{"compound": "NbS2Cl2", "space_group": "C2/m", "method": "r2SCAN+rVV10 with independent particles and HSE06's gap", "IPA optical dielectric constant": 5.90, "polarization-dependent absorption edge shift [eV]": 0.74, "theoretical maximum solar cell efficiency for a film 500 nm thick [%]": 8.1, "α(589 nm) [per μm]": 0.00}